PrMnO3 (space group Pnma) / r2SCAN+U / site moments without 4f moments (Mn): 3.37 μB
tetragonal NdCo9Si4 (space group I4/mcm, #140) / r2SCAN / site moments without 4f moments (Nd): -0.06 μB / site moments without 4f moments (Si): -0.05 μB